| Formula | Symmetry | System | Theory | Remark | Result |
|---|---|---|---|---|---|
| Ti6CN2 | P42/mnm | - | DFT-r2SCAN | - | lattice constant a 4.958 Å; lattice constant c 9.180 Å; density 4.816 g/cm³; mean distance to the nearest neighbour 2.078 Å; shortest distance between two atoms 2.076 Å |
| K16BC15 | P2 | - | HSE12 | - | calculated widest gap near the Fermi level 2.451 eV; calculated gap between filled and empty levels 2.451 eV; largest spin moment on one atom 0.165 μB |
| Co19PdB8P4 | C2/m | - | r²SCAN+rVV10 | - | density of states within about 0.4 eV of the Fermi level 0.550 states/eV per atom; spin polarisation near the Fermi level -37.54 %; largest spin moment on one atom 1.345 μB |
| TiNbMoZn | P4mm | (110) facet, slab thickness = 4.6 Å | DFT-r2SCAN | - | work function 4.44 eV |
| InAlI4 | P21/m | neutral In interstitial, 24-atom cell, from the pure elements | r²SCAN+rVV10 | doubtful | defect formation energy 1.61 eV |
| Hf5Fe4Pd | P4/mmm | (101) facet, slab thickness = 9.1 Å | HSE12s | - | density of states within about 0.2 eV of the Fermi level 0.502 states/eV per atom; largest spin moment on one atom 3.045 μB |
| CsRbI2Cl12 | R-3m | - | TASK | - | median energy of the optical transitions 5.449 eV |
| Ca2LaIn9 | P4/mmm | point defect Hg_In (site 4 of 4), substituted fraction x = 1/18 | r²SCAN+SOC | doubtful: it includes the strain energy of another functional's geometry | substitution energy 0.04 eV |
| Na2TiF6 | P-31m | neutral Li interstitial, 27-atom cell, from the pure elements | DFT-PBEsol | - | defect formation energy -1.52 eV |
| YTiNbIr2 | I-4m2 | point defect Pt_Ir, substituted fraction x = 1/10 | BEEF-vdW | doubtful: it includes the strain energy of another functional's geometry | substitution energy 0.02 eV |
| AgCd2AlS4 | I-42m | (100) facet, slab thickness = 14.3 Å | PET-MAD-S 1.6 (machine-learned potential) | - | surface energy 0.70 J/m² |
| VMo8 | I4/mmm | (110) surface, 13.2 Å film | DFT-r2SCAN | - | calculated band gap 0.00 eV |
| K2CuIrH6 | P-3m1 | (11-20) facet, slab thickness = 11.3 Å | DFT-HSE06 | - | electron affinity 1.58 eV |
| Ca3Cu2Zn2Sb4 | P-3m1 | neutral point defect Zn_Sb (4-fold site), pure-element reservoirs, 44-atom supercell | DFT (LDA) | doubtful: it includes the strain energy of another functional's geometry | defect formation energy 1.66 eV |
| Y2Sc3InN6 | P2/m | neutral point defect v_N (next to 1 In, 3 Sc and 2 Y), simulation box of 24 atoms | DFT-HSE06 | - | calculated widest gap near the Fermi level 0.967 eV; calculated gap between filled and empty levels 0.000 eV |
| La3Rh2NiSn3 | P-62m | (10-10) facet, slab thickness = 6.5 Å | DFT-r2SCAN | - | density of states within about 0.2 eV of the Fermi level 0.497 states/eV per atom |
| V2CuGa | P21/m | (010) facet, slab thickness = 9.4 Å | DFT-HSE06 | - | work function 3.79 eV |
| Ir3Co | P-6m2 | (11-20) facet, slab thickness = 5.4 Å | DFT-r2SCAN | doubtful | surface energy 3.03 J/m² |
| MnFe3Au8Zn4 | Pm-3m | - | DFT-PBEsol | - | energy of formation -0.02 eV per atom |
| SnGe4SSe4 | R3m | (11-20) surface, 5.9 Å film | DFT-HSE06 | - | mean distance to the nearest neighbour 2.443 Å; distance between the film's outermost nuclei 3.900 Å; shortest distance between two atoms 2.313 Å |
| ordered ZnTe0.5S0.5 | P-4m2 | - | WC | doubtful: it includes the strain energy of another functional's geometry | energy of mixing from ZnS and ZnTe in the F-43m structure 63.09 meV/atom |
| Mg2PbSe2Te | Cmc21 | - | DFT (LDA) | doubtful: it includes the strain energy of another functional's geometry | energy of formation -0.81 eV per atom |
| FeCo6Pd | P3m1 | (11-20) facet, slab thickness = 3.8 Å | DFT-PBEsol | - | density of states within about 0.2 eV of the Fermi level 1.216 states/eV per atom; spin polarisation near the Fermi level -67.34 %; largest spin moment on one atom 2.942 μB |
| Ti7CN6 | C2/m | neutral point defect v_N (site 2 of 3), simulation box of 42 atoms | HSEsol | - | density of states within about 0.4 eV of the Fermi level 0.311 states/eV per atom |